DFT results

interstitial O near the a-ZrO2/a-Al2O3 interface (4.9 Å into the amorphous Al2O3 from interface 1, bonded to 2 Al + 1 O at charge +2, bonded to 4 Al at charge -2) was studied in HSE (remark: one site in one model; shallow levels aren't counted; includes a wider rearrangement of the stack), where its stable charge with the Fermi level at the VBM of amorphous ZrO2 equals 2 e and its stable charge with the Fermi level at the CBM of amorphous ZrO2 equals -2 e. A surface Ge atom (bonded to 3 Ge, and to Ru of the adsorbate; 0.5 Å below the adsorbate-free surface's top heavy atom; one of 2 alike) beside intact adsorbed Ru(EtCp)2 on bare Ge(100), with buckled dimers (p(2×2)) (coverage 0.78 per nm²) was studied in r2SCAN+rVV10 (remark: partly dissociated, with a bond stretched by over 18%), where its shortest bond length Ge-Ge equals 2.50 Å, its longest bond length Ge-Ge equals 2.60 Å and its bond length Ge-Ru (to the adsorbate) equals 2.59 Å. Within r2SCAN+rVV10, adsorbed Pd cluster of size n = 5 on Ag(111) (lowest form found, unreacted with the surface) (remark: this method missed its lab check; rests on an intact structure that is metastable against reacting with the surface) is found to have a binding energy per atom against isolated adatoms (positive if bound) of 0.55 eV, an energy to detach one atom as an isolated adatom of 0.81 eV, a binding energy per atom against free atoms (positive if bound) of 3.61 eV and an energy to split into adsorbed clusters of 3 and 2 atoms of 1.14 eV. Within RPBE//rev-vdW-DF2, HCO adsorbed on Ru(10-15) precovered with 2.4 Me-amd per nm² (1.69 nm² cell, Me-amd: N,N'-dimethylacetamidinate) (remark: the same calculation in rev-vdW-DF2 missed its lab check on clean surfaces; an adsorbed state may be short-lived) is found to have a formation energy (against CH4(g), H2O(g) and H2(g)) of 2.23 eV. Within r2SCAN+rVV10 on rev-vdW-DF2 geometries, an ordered monolayer of the thiol C6H6S (R-SH → RS* + ½ H2, R = phenyl) on bare W(110) (remark: not checked against measurements; a small difference, which magnifies errors; at one density or more, a ring has leant over, and binds through its carbons) is found to have a reaction energy per added molecule (on going from 3.54 to 4.04 per nm², negative if favourable) of -3.2 eV and a reaction energy per added molecule (on going from 4.04 to 4.72 per nm², negative if favourable) of -2.3 eV. monoclinic P21/c HfO2 with 3.12% cation-site Be doping and 1.56% of O sites vacant for charge compensation (clamped to the polar phase's (001) plane at -2% biaxial strain, in its own lowest orientation, one quasi-random Hf31BeO63 cell) was studied in r2SCAN+rVV10 (remark: not checked against measurements), where its energy relative to the polar Pca21 film equals -51.3 meV per formula unit. Within PBEsol on HSE06 geometries, a C–Sn defect pair (C(O)–Sn(Ga)) in monoclinic gallium oxide (charge 0, spin 1/2, on the Ga site with 6 O at a mean 2.00 Å and the O site with 3 Ga at a mean 1.87 Å, about Cs symmetry, nucleus: O with 3 Ga at 1.86 to 1.95 Å, 2.99 Å from the atom with the most spin, mean of 2 alike) (remark: this charge is never the stable one) is found to have an isotropic ¹⁷O hyperfine coupling a of -5.77 MHz, an axial ¹⁷O hyperfine coupling b (A∥ = a + 2b) of -2.68 MHz, a quadrupole coupling eQVzz/h of ¹⁷O of 4.90 MHz and a net spin on the atom (in its Voronoi cell) of 0.015 electrons. Within rev-vdW-DF2, CH3CH2CH2C adsorbed on Al-terminated Ni2Al3(10-11) (remark: this method missed its lab check) is found to have a formation energy (against CH4(g) and H2(g)) of 2.05 eV.